DFT results

crystal & system & functional & remark & log10 θ_mol,eq (fractional, non-reactive) at 250 °C \\
\hline
a-SiO₂ slab with 4.1 surface OH per nm² & isopropoxodimethylaluminium adsorbed on a full inhibitor layer of bis(dimethylamino)dimethylsilane (bound by SiMe2(NMe2)2 + H* → SiC4H12N* + C2H7N; 2.1 per nm²), 1.45 nm² slab cell, gas phase at 10 Pa & transition-state theory on ωB97M-V//r2SCAN+rVV10 & not checked against measurements; one patch of a glass that a learned potential made; the slab has a lower form; with estimated vibrations & -3.1 \\